[ωB97M-V//ωB97X-D3(BJ)] gaseous ZrO(OH), name: hydroxooxozirconium: Zr 5s weight in the excess-electron MO of the relaxed anion = 70 %, Zr 4d weight in the excess-electron MO of the relaxed anion = 16 %, portion of the geometry-optimised anion's extra-electron orbital falling outside the shells occupied in the free atoms = 12 %, excess-electron orbital RMS radius (optimised anion) = 2.4 Å
[HSE06 on r2SCAN geometries] amorphous indium gallium zinc oxide with an atomic ratio of In:Ga:Zn = 4:2:3, O atom (bonded to 2 Ga and 1 Zn at 1.85 to 1.89 Å), defect-free, quenched sample 6 (remark: such values missed their lab check; a learned potential made the glass): ¹⁷O quadrupole coupling C_Q (eQV_zz/h) = 5.01 MHz
[r2SCAN] a-GaZnO (Ga:Zn = 1:2), H atom (of a hydroxyl; nearest O at 0.973 and 1.95 Å; its O has Zn at 1.93 Å (which has 4 O), Zn at 2.00 Å (4 O)) at interstitial H (charge -1; as a hydroxyl; nearest metals Zn at 2.5 Å, Zn at 2.7 Å, Zn at 2.8 Å, Ga at 2.9 Å and Ga at 3.0 Å) (remark: such values missed their lab check, which had only other elements; a learned potential made the glass; it may ionize in a larger cell; metals trap two of the electrons, and in HSE06 such forms are almost never as stable as charge +1): C_Q (e²qQ/h) of ²H = 0.268 MHz, η_Q = 0.08
[rev-vdW-DF2] surface reaction CCCCC_ads → CCCC_ads + C_ads at the Al-terminated (100) surface of RuAl (remark: not checked against measurements): reaction energy with each species adsorbed separately = 0.95 eV
[HSE06 on r2SCAN geometries] amorphous indium gallium zinc oxide with an atomic ratio of In:Ga:Zn = 2:1:1, Zn atom (bonded to 4 O; 3.34 Å from the defect) at an O vacancy (charge +2; the missing O was bonded to 1 In, 2 Ga and 1 Zn; nearest metals Ga at 2.1 Å, Ga at 2.2 Å, In at 2.7 Å, Ga at 3.0 Å and Zn at 3.1 Å) (remark: such values missed their lab check; a learned potential made the glass; includes a lasting rearrangement of the glass; the sign means little, as η is near 1): ⁶⁷Zn quadrupolar coupling constant C_Q = -16.9 MHz
[harmonic transition-state theory on optB88-vdW//rev-vdW-DF2] the reaction cyclo[C(CH3)(O)CHCHCHCH]* → CH3C(O)CHCHCHCH* on Ru(0001) (remark: the same calculation in rev-vdW-DF2 missed its lab check on barriers): log10 k_fwd (s⁻¹) at 200 °C = 6.2, log10 k_fwd (s⁻¹) at 300 °C = 7.4, log10 k_fwd (s⁻¹) at 400 °C = 8.3, base-10 logarithm of the reverse reaction rate constant in s⁻¹ at 300 °C = 2.0
[HISS] β-Si3N4 (P63/m), vacancy of N, on the N site with 3 Si neighbours at a mean 1.73 Å, net spin 1 μB at charge +2 and 0 μB at charge +1 (remark: one charge is never the lowest (negative U); such values missed their lab check): structural relaxation energy of the q = +2 state from the atomic positions of the q = +1 state = 1.52 eV, Huang–Rhys factor S for relaxation in charge state +2 from the geometry of charge state +1 = 45, effective vibrational energy ħΩ of the charge +2 state along the +2/+1 configuration coordinate = 30 meV, structural relaxation energy of the q = +1 state from the atomic positions of the q = +2 state = 1.79 eV, Huang–Rhys factor S for relaxation in charge state +1 from the geometry of charge state +2 = 41, effective vibrational energy ħΩ of the charge +1 state along the +2/+1 configuration coordinate = 40 meV
[rev-vdW-DF2//r2SCAN+rVV10] bare W(110), HfCl4 adsorbed on a full inhibitor layer of C6H6 (bound by C6H6 → C6H5* + ½ H2; 2.7 per nm²), less one molecule per cell,, 1.48 nm² cell (remark: not checked against measurements): non-dissociative adsorption energy (negative if bound) = -2.45 eV
[LAK on r2SCAN geometries] amorphous InGaZnO4 (cooled at 270 K/ps), O atom (bonded to 2 In, 1 Ga and 1 Zn; 3.64 Å from the defect) (the lower in coupling of 2 such) at interstitial H (charge -1; as a hydroxyl; nearest metals Zn at 2.5 Å, Ga at 2.8 Å, In at 2.9 Å, Zn at 3.0 Å and Ga at 3.1 Å) (remark: such values missed their lab check; a learned potential made the glass; metals trap two of the electrons, and in HSE06 such forms are almost never as stable as charge +1; includes a lasting rearrangement of the glass): ¹⁷O quadrupole coupling C_Q (eQV_zz/h) = 2.23 MHz
[DLPNO-CCSD(T)/CBS//B3LYP-D4 plus ωB97M-V/SMD solvation] aqueous oxidation of the Si-H bond of SiH(SiH3)2-H (a cluster model of silicon) by H2O2 with H3O⁺, 3 further explicit waters, etchant at 1 mol/L, its parts already together, one-step oxidation (remark: this method missed its lab check): Gibbs free energy of association of the separated reactants into the reactant complex at 25 °C = 23.7 kJ mol⁻¹, free energy barrier from the separated reactants at 25 °C for forming Si–O and H–O bonds and breaking Si–H and O–O bonds with transfer of 2 H = 132.0 kJ mol⁻¹, ΔG(separated reactants → product complex) at 25 °C = -398.5 kJ mol⁻¹
[r2SCAN+rVV10 with PBEsol's Born charges and ε∞] rutile modification of TiO2, (111) film clamped to the lattice of IrO2, space group C2/m, the ideal rutile cell's axes a ≤ b, single domain at 0 K and fixed strain (remark: this method missed its lab check; functionals disagree on whether it's polar; its symmetry isn't settled; undoped rutile TiO2 comes out much too soft): out-of-plane dielectric constant between fields of ±1 MV/cm = 208, out-of-plane ΔP at 1 MV/cm = 18.37 μC cm⁻², dielectric energy storage density under a field of 1 MV/cm perpendicular to the film = 8.66 J/cm³
[optB88-vdW//rev-vdW-DF2] reaction MoCpN(CO)* → MoCp(CO)* + N* on Mo(110) (remark: the same calculation in rev-vdW-DF2 missed its lab check): E_a from the adsorbed reactant = 0.82 eV
[r2SCAN] amorphous In-Ga-Zn oxide (In:Ga:Zn = 3:1:2), O atom (bonded to 2 In and 1 Ga at 1.90 to 2.20 Å), defect-free, quenched sample 6 (remark: such values missed their lab check; a learned potential made the glass): ¹⁷O quadrupole coupling C_Q (eQV_zz/h) = -4.21 MHz, η_Q = 0.67
[ωB97M-V//ωB97X-D3(BJ)] the gas-phase dissociative ionization e⁻ + VI4 → VI3 + I⁺ + 2 e⁻ (remark: not checked against measurements; unsure, as CCSD(T) disagrees; includes a large, rough spin-orbit shift): thermochemical threshold at 0 K = 11.70 eV
[ωB97M-V/SMD//B3LYP-D4 with 12 explicit outer waters plus a DLPNO-CCSD(T) correction found without them] reaction [Al(H2O)6]³⁺ + C2H4NO2⁻ ⇌ [Al(C2H4NO2)(H2O)4]²⁺ + 2 H2O in aqueous solution, ligand, in any protonation state: acetohydroxamate (remark: the same calculation in ωB97M-V/SMD missed its lab check; the method's mean absolute error on like measurements is 2.3 log units): base-10 logarithm of the binding constant K at 25 °C = 10.3
[scalar-relativistic r2SCAN] an isolated pair of neutral Cl and Ni atoms, lowest electronic state found, relative to the separate atoms (remark: not checked against measurements): interaction energy at a separation of 0.5 Å = 910.2 eV, interaction energy at a separation of 0.6 Å = 510.0 eV, interaction energy at a separation of 0.7 Å = 277.1 eV, interaction energy at a separation of 0.8 Å = 155.8 eV, interaction energy at a separation of 0.9 Å = 91.89 eV, interaction energy at a separation of 1 Å = 56.38 eV
[RPBE//rev-vdW-DF2] reaction TaCp(CO)4(g) + 4 SiH3Cl(g) → TaSi2(s) + 2 SiH2Cl2(g) + 5/2 C2H4(g) + 4 CO(g) + 3/2 H2(g) (remark: this method missed its lab check, putting depositions too far uphill): electronic energy change of the reaction, ΔE = 1.46 eV, free energy change of the reaction at 200 °C, 1 bar of each gas = -1.86 eV, free energy change of the reaction at 300 °C, 1 bar of each gas = -2.55 eV, free energy change of the reaction at 400 °C, 1 bar of each gas = -3.23 eV
[DD-PBE0 + transition-state theory with r2SCAN prefactors] interstitial H in amorphous In-Ga-Zn oxide (In:Ga:Zn = 5:1:6), 162-atom sample no. 7 (remark: a learned potential made the glass; the activation energy is too high, to judge by measurements): log10 of the defect diffusion coefficient in cm²/s for charge state +1 at 100 °C = -16.4, log10 of the defect diffusion coefficient in cm²/s for charge state +1 at 200 °C = -13.3, log10 of the defect diffusion coefficient in cm²/s for charge state +1 at 300 °C = -11.2, log10 of the defect diffusion coefficient in cm²/s for charge state +1 at 400 °C = -9.8
[HISS] oxygen interstitial defect in a-In-Zn-O, In/Zn = 5/1, at a site where it rests at charge 0 as a peroxide ion, with O bonded to In at 2.26 Å, In at 2.33 Å, and O bonded to Zn at 2.06 Å, In at 2.29 Å, In at 2.36 Å, Fermi level at the conduction band minimum, against ½O2 (remark: a learned potential made the glass; not checked against measurements, and a related check on crystals missed; a single hole may be bound too weakly; one site in one model): formation energy of the defect in the -1 charge state = -0.05 eV
[r2SCAN] ruthenium silicide RuSi (Pm-3m), H at a vacancy trap on the Si sublattice, H next to 2 Ru and 2 Si (remark: not checked against measurements): E_b of interstitial H to the vacancy (no ZPE, E_b > 0 for attraction) = 1.23 eV, interstitial H–vacancy binding energy including zero-point energy (positive = attractive) = 1.28 eV
[binary-encounter-Bethe (BEB) theory on Hartree-Fock orbitals with an ωB97M-V threshold] gaseous InH3(PMe3), name: trihydrido(trimethylphosphine)indium (remark: not checked against measurements): total electron-impact ionization cross section at 10 eV = 0.296 Å², total electron-impact ionization cross section at 12 eV = 1.48 Å², total electron-impact ionization cross section at 15 eV = 3.24 Å², total electron-impact ionization cross section at 20 eV = 6.97 Å², total electron-impact ionization cross section at 30 eV = 12.3 Å², total electron-impact ionization cross section at 50 eV = 16.6 Å²
[rev-vdW-DF2] molybdenum silicide Mo5Si3 (I4/mcm), (101) surface plane, outer planes as cut: Mo/MoSi/Mo/Si at depths of 0.0/0.1/0.2/0.5 Å, axes: 9.7 × 9.7 × 4.9 Å (remark: not checked against measurements): specific surface energy (at mid-range chemical potentials) = 3.1 J/m², specific surface energy (Si-poor limit) = 3.1 J/m², specific surface energy (Si-rich limit) = 3.1 J/m²
[r2SCAN on r2SCAN+rVV10 geometries] bare CoSi2(111), ending in a Si-Co-Si trilayer, surface Co atom (bonded to 7 Si, and to B of the adsorbate; 0.5 Å below the adsorbate-free surface's top heavy atom) beside reacted BCl3 (split into BCl2 (on Co and Si) and Cl (on Co and Si)), coverage 0.91 per nm² (remark: other products may be lower): Q_Bader of Co (ground state) = -1.05 e, Bader charge of Co with the core hole (hole charge included) = -0.79 e
[r2SCAN ΔSCF on HSE06 geometries] In0.5Ga0.5P/GaAs(001) with the In0.5Ga0.5P coherently strained to the substrate, In atom (bonded to 4 P at 2.53 Å; 2.1 Å into the In0.5Ga0.5P from the interface) in a stack (remark: atoms' shifts narrowly missed their lab check; one small model of the interface; the alloy is an ordered stand-in): In 3d BE shift (reference: mean peak position inside the In0.5Ga0.5P) = -0.01 eV